With r2SCAN shifted to the HSE06 gap + SOC, we obtain for Rb₂Bi(IO₃)₅ (space group Aem2) a refractive index at 589 nm (along a) of 2.04, a refractive index at 589 nm (along b) of 2.09 and a refractive index at 589 nm (along c) of 2.03.
Calculations on Fr₄BeBi₂ (space group R3̄m) with r2SCAN shifted to the HSE06 gap + SOC yield a refractive index at 589 nm (across c) of 2.70 and a refractive index at 589 nm (along c) of 3.57.